Calculated properties

Calculations on thermal ALD of NiSi on Ni/Si-terminated NiSi(010) (axes b < a < c) from NiCp(NO), then Si2Cl6, then H2 (doses: 10 Pa for 2 s then 100 Pa for 10 s then 100 Pa for 10 s, with 5 s purges) with a mean-field microkinetic model on rev-vdW-DF2 (worse than guessing on published processes) (remark: this model missed its lab check; growth from the precursor alone may be false; the model has no sink for the precursor's carbon, so any that stays limits growth; saturation is unsure, as dense layers rebuild the surface; no growth of NiSi, with solid SiO2 favoured; that may be false, as this functional puts deposition too far uphill) yield a net Ni growth per cycle (300 °C) of 0.040 atoms/nm² and a net Si growth per cycle (300 °C) of 0.040 atoms/nm².